DFT results

HISS gives amorphous indium gallium oxide (In:Ga = 1:1 in atomic ratio) with interstitial chlorine (at a site where it is a chloride anion at net charge -1, Cl bound to In neighbors at 2.43 and 2.95 Å, electron chemical potential at the CBM, μ_Cl = ½μ(Cl₂)) (remark: a learned potential made the glass; not checked against measurements; one site in one model) a formation energy (charge -1) of -1.38 eV.
HISS gives a near-interfacial V_Si center in a Si₃N₄-on-Si(001) stack (1.2 Å into the Si from interface 1, at a site bonded to 2 N + 2 Si, Fermi level at the VBM of Si, against Si) (remark: one site in one model; the defect moves or rebonds away from this site; includes a wider rearrangement of the stack; its rebonding leaves an atom further out short of a bond; not checked against measurements) a formation energy (charge 0) of 2.05 eV, a formation energy (charge -1) of 3.25 eV and a formation energy (charge -2) of 5.18 eV.
RPBE//rev-vdW-DF2 gives CH₃NH(ads) on the mixed Mo–Si termination of tetragonal MoSi₂(110) (remark: the same calculation in rev-vdW-DF2 missed its lab check) a formation energy (against CH4(g), NH3(g) and H2(g)) of 0.87 eV.
r²SCAN+rVV10//rev-vdW-DF2 predicts that O on tetragonal WSi₂(112), Si-terminated and precovered with 12.1 O adatoms/nm² (in-plane cell area 1.24 nm²) (remark: the same calculation in rev-vdW-DF2 missed its lab check on clean surfaces; the surface itself rearranges; the layer rearranges into a higher form than its reference, and a lower one may exist; may include a further rebuilding of the surface) has a formation energy (against H2O(g) and H2(g)) of -1.16 eV and a change in adsorption energy from the clean surface (positive if weaker) of -0.09 eV.
rev-vdW-DF2 gives atomic H adsorbed on Al/Sc-terminated Al3Sc(111) precovered with 2.5 acac per nm² (2.03 nm² cell, acac: acetylacetonate) (remark: this method missed its lab check on clean surfaces) a formation energy (against H2(g)) of -0.30 eV.
r²SCAN+rVV10//rev-vdW-DF2 predicts that CHOH adsorbed on Cl-precovered Ru(0001) with 5.9 Cl atoms per nm² (in-plane cell area 1.02 nm²) (remark: the same calculation in rev-vdW-DF2 missed its lab check on clean surfaces; an adsorbed state may be short-lived) has a formation energy (against CH4(g), H2O(g) and H2(g)) of 1.48 eV and a change in adsorption energy from the clean surface (positive if weaker) of 0.29 eV.
HISS predicts that C_Si near the SiO₂/4H-SiC heterointerface, model 3 with both polar faces (5.8 Å into the 4H-SiC from interface 1, the Si face, (0001), of 4H-SiC against SiO2, at a site bonded to 4 C, Fermi level at the VBM of 4H-SiC, against graphite and Si) (remark: one site in one model; not checked against measurements) has a formation energy (charge 0) of 3.94 eV.
r2SCAN gives a Ge vacancy near the SiO₂/Si₀.₅Ge₀.₅(001) interface (Si₀.₅Ge₀.₅ strained to Si) (4.9 Å deep on the Si₀.₅Ge₀.₅ side of interface 2, site with 2 Ge and 2 Si bonds, EF = E_VBM(Si₀.₅Ge₀.₅), μ from Ge) (remark: one site in one model; a nearby site is lower; a lower state of another sort isn't counted; the defect moves or rebonds away from this site; not checked against measurements) a formation energy (charge -2) of 3.49 eV.
rev-vdW-DF2 gives CHOH on Mo(321) in the presence of preadsorbed acac (1.8 ligands/nm²) (1.67 nm² cell, acac: acetylacetonate) (remark: this method missed its lab check on clean surfaces; the layer has a lower arrangement that the search missed) a formation energy (against CH4(g), H2O(g) and H2(g)) of 1.00 eV.
r²SCAN+rVV10//rev-vdW-DF2 gives adsorbed HCOO on Me-amd-precovered (2.5 nm⁻²) Ir(111) (1.61 nm² cell, Me-amd: N,N'-dimethylacetamidinate) (remark: the same calculation in rev-vdW-DF2 missed its lab check on clean surfaces) a formation energy (against H2O(g), CH4(g) and H2(g)) of 1.15 eV.
DD-PBE0 predicts that Cl on O's site in amorphous InGaZnO4 (at an O site originally bonded to Ga at 1.83 Å, Zn at 1.93 Å, Zn at 1.96 Å, Fermi level at the conduction band minimum, against ½Cl2 and ½O2) (remark: a learned potential made the glass; not checked against measurements; one site in one model; includes a lasting rearrangement of the glass) has a formation energy (charge +1) of 0.57 eV.
rev-vdW-DF2 gives SiHI₂ adsorbed on Co/Si-terminated CoSi(100) precovered with 3.2 Me-amd per nm² (1.56 nm² cell, Me-amd: N,N'-dimethylacetamidinate) (remark: this method missed its lab check on clean surfaces; the layer has a lower arrangement that the search missed) a formation energy (against HI(g), SiH4(g) and H2(g)) of -2.47 eV.